{"formula": "CrMn2Ru", "sg": "Fm-3m", "xc": "OFR2", "remark": "doubtful", "calculated band gap [eV]": 0.00}
{"formula": "CoNi2Y3", "sg": "P4/mmm", "xc": "DFT-PBEsol", "net magnetic moment [μB per atom]": 0.07}
{"formula": "AlN", "sg": "P42/mnm", "xc": "RPA@r2SCAN", "formation energy [eV per atom]": -1.58, "lab value": "AlN (P63mc): formation enthalpy -76.1 kcal/mol (298 K, dissociation pressure)"}
{"formula": "AuInSn2", "sg": "P4/mmm", "xc": "DFT-HSE06", "remark": "doubtful", "mean Fermi velocity [10⁵ m/s]": 11.63}
{"formula": "MnPtTe4", "sg": "P2/m", "xc": "r2SCAN+rVV10", "remark": "not the ground state; without LO-TO splitting", "highest zone-center phonon frequency [cm⁻¹]": 213}
{"formula": "GaPd5", "sg": "P-62m", "xc": "WC", "calculated band gap [eV]": 0.00}
{"formula": "Hf4S7Te", "sg": "Pm", "xc": "rVV10", "formation energy [eV per atom]": -1.57}
{"formula": "CdSe3Sr2", "sg": "Immm", "xc": "DFT-r2SCAN", "density [g/cm³]": 5.141, "mean distance to the nearest neighbour [Å]": 2.963, "lattice constant a [Å]": 4.291, "lattice constant b [Å]": 6.176, "lattice constant c [Å]": 12.79, "mean distance from the Se site to its 6 nearest neighbours [Å]": 3.048}
{"formula": "NiP3Si2", "sg": "Imm2", "case": "+2% uniaxial strain along [100]", "xc": "SCAN+rVV10", "density of states within about 0.2 eV of the Fermi level [states/eV per atom]": 0.251}
{"formula": "LiYS2", "sg": "P-3m1", "xc": "PET-OMAD-S (machine-learned potential)", "elastic constant C44 [GPa]": 14.10, "Poisson's ratio (Hill average)": 0.264, "longitudinal speed of sound in a polycrystal [km/s]": 4.941, "transverse speed of sound in a polycrystal [km/s]": 2.798, "elastic Debye temperature [K]": 341.5}
{"formula": "CsTe2V", "sg": "C2/c", "xc": "DFT-r2SCAN", "formation energy [eV per atom]": -0.86}
{"formula": "In3La6Tl", "sg": "Pmm2", "xc": "DFT-PBEsol", "volume [Å³ per atom]": 30.7}
{"formula": "NaLi2MoF6", "sg": "R-3", "case": "+1.5% uniaxial strain along [0001]", "xc": "DFT-r2SCAN", "remark": "without LO-TO splitting", "highest zone-center phonon frequency [cm⁻¹]": 530}
{"formula": "BaCuSn", "sg": "Imm2", "xc": "PET-OMat-S (machine-learned potential)", "shear modulus (Hill average) [GPa]": 23.38, "Young's modulus (Hill average) [GPa]": 57.91, "Poisson's ratio (Hill average)": 0.238, "longitudinal speed of sound in a polycrystal [km/s]": 3.311, "transverse speed of sound in a polycrystal [km/s]": 1.941, "elastic Debye temperature [K]": 209.7}
{"formula": "CuIr2W", "sg": "I4/mmm", "xc": "MACE-MPA-0 (machine-learned potential)", "elastic constant C44 [GPa]": 147.0, "Poisson's ratio (Hill average)": 0.318, "longitudinal speed of sound in a polycrystal [km/s]": 5.058, "transverse speed of sound in a polycrystal [km/s]": 2.612, "elastic Debye temperature [K]": 360.2}
{"formula": "BiP4S4Sb3", "sg": "P1", "xc": "r2SCAN+D3(BJ)", "mean distance from Bi to its 2 nearest neighbours [Å]": 2.642}